First-principles data

LuSiGeNbO8 (space group I-4m2) by LDA -> density ρ 6.279 g/cm^3, mean nearest-neighbour distance 1.747 Å, lattice parameter a 6.608 Å, lattice constant c 6.014 Å, mean Lu-site bond distance (CN = 8) 2.239 Å
MgSnN2 (space group R3m) by PBE -> density ρ 4.901 g/cm^3, mean nearest-neighbour distance 2.066 Å, lattice parameter a 3.439 Å, lattice constant c 16.97 Å, mean Mg-site bond distance (CN = 4) 2.103 Å
BeCuN (space group #14) by PBEsol -> density ρ 4.825 g/cm^3, mean nearest-neighbour distance 1.732 Å, lattice parameter a 4.624 Å, b-axis length 4.735 Å, lattice constant c 5.596 Å, conventional unit cell angle β 103.5 deg
altaite (lead monotelluride) by rev-vdW-DF2 -> density ρ 8.036 g/cm^3, mean nearest-neighbour distance 3.258 Å, lattice parameter a 6.516 Å, mean Te-site bond distance (CN = 6) 3.258 Å; vs observed: density = 8.2 g/cm³ (altaite), a = 6.462 Å (rocksalt, 300 K)
B1 indium mononitride by PBEsol -> density ρ 8.510 g/cm^3, mean nearest-neighbour distance 2.325 Å, lattice parameter a 4.650 Å, minimum distance from In to any other atom 2.325 Å; vs observed: InN (P63mc): density = 6.81 g/cm³ (298 K)
AgLaNi (space group #187) by PBE -> density ρ 7.513 g/cm^3, mean nearest-neighbour distance 2.801 Å, lattice parameter a 4.477 Å, lattice constant c 3.890 Å, mean Ni-site bond distance (CN = 3) 2.585 Å
AlBAs2 (space group Cmm2) by rev-vdW-DF2 -> density ρ 3.436 g/cm^3, mean nearest-neighbour distance 2.068 Å, lattice parameter a 3.693 Å, b-axis length 7.457 Å, lattice constant c 6.586 Å, average distance from the As site to the atoms in its nearest-neighbour shell 2.024 Å
gold (Au) (space group #229) by PBE -> density ρ 17.88 g/cm^3, mean nearest-neighbour distance 2.875 Å, lattice parameter a 3.320 Å, minimum distance from Au to any other atom 2.875 Å; vs observed: Au (native gold, Fm-3m): density = 19.3 g/cm³
AuVTe₂ (space group P3̄m1) by PBE (remark: not the ground state) -> density ρ 8.732 g/cm^3, mean nearest-neighbour distance 2.853 Å, lattice parameter a 4.316 Å, lattice constant c 5.931 Å, mean V-site bond distance (CN = 8) 2.853 Å
FeNiPdPt (space group #47) by PBEsol -> density ρ 13.17 g/cm^3, mean nearest-neighbour distance 2.626 Å, lattice parameter a 3.631 Å, b-axis length 3.794 Å, lattice constant c 3.807 Å, mean Pd-site bond distance (CN = 12) 2.648 Å
ordered PtGe<sub>0.5</sub>Si<sub>0.5</sub> (space group #123) by PBE -> density ρ 13.22 g/cm^3, mean nearest-neighbour distance 2.715 Å, lattice parameter a 4.453 Å, lattice constant c 3.109 Å, mean Pt-site bond distance (CN = 8) 2.715 Å
CrHfN<sub>3</sub>V (space group #107) by PBEsol (remark: doubtful) -> density ρ 9.225 g/cm^3, mean nearest-neighbour distance 2.005 Å, lattice parameter a 3.026 Å, lattice constant c 12.72 Å, mean V-site bond distance (CN = 6) 2.132 Å